Simulation summary

## orthorhombic GeCSi6 in Cmm2
GFN1-xTB (tight binding) results
average volume per atom: 20.4 Å3/atom

## hexagonal LaScNiP2 in P6_3mc, neutral antisite La on the Sc sublattice (La_Sc), 30-atom supercell, elemental reference states
DFT-HSE06 results
remark: doubtful: it includes the strain energy of another functional's geometry
defect formation enthalpy ΔHf: 1.19 eV

## Nb2CrRuN2 in P4mm
DFT-PBEsol results
formation energy per atom: -0.80 eV/atom

## tetragonal SrCuRhSb2 in P4/nmm
DFT-PBEsol results
calculated bandgap: 0.00 eV